Calculated properties

Task: estimate the DFT (r2SCAN) result for Y$_{3}$Mg$_{3}$CuAuAl in P$\bar{6}$.
Answer: minimum Mg–Cu interatomic distance 2.72 Å, minimum Mg–Al interatomic distance 2.96 Å, minimum Mg–Au interatomic distance 3.00 Å and minimum Y–Au interatomic distance 3.00 Å

Q: What does DFT (r2SCAN) give for ThOsSi$_{3}$ in I4mm?
A: The minimum Os–Si interatomic distance is 2.35 Å and the minimum Th–Si interatomic distance is 3.09 Å.

Task: estimate the DFT (r2SCAN) result for GeO in P212121.
Answer: minimum Ge–O interatomic distance 1.89 Å

Q: What does DFT (r2SCAN) give for La$_{4}$Mg$_{3}$Al in R$\bar{3}$m?
A: The minimum La–Al interatomic distance is 3.31 Å and the minimum La–Mg interatomic distance is 3.34 Å.

Task: estimate the DFT (r2SCAN) result for La$_{4}$ZnAl$_{2}$ in R$\bar{3}$m.
Answer: minimum La–Al interatomic distance 3.23 Å and minimum La–Zn interatomic distance 3.28 Å

Task: estimate the r2SCAN+rVV10 result for Cs$_{2}$Tm$_{2}$HfS$_{6}$ in C2/m.
Answer: minimum Hf–S interatomic distance 2.57 Å, minimum Tm–S interatomic distance 2.69 Å and minimum Cs–S interatomic distance 3.43 Å

Q: What does r2SCAN+rVV10 give for C13H6F5N in P-1?
A: The minimum C–H interatomic distance is 1.08 Å, the minimum C–F interatomic distance is 1.32 Å, the minimum C–N interatomic distance is 1.34 Å and the smallest carbon–carbon separation d$_{min}$ is 1.35 Å.

Q: What does r2SCAN+U give for MnGaBr$_{2}$F in P4/mmm?
A: The minimum Mn–F interatomic distance is 2.00 Å, the minimum Mn–Br interatomic distance is 2.72 Å and the minimum Ga–Br interatomic distance is 3.37 Å.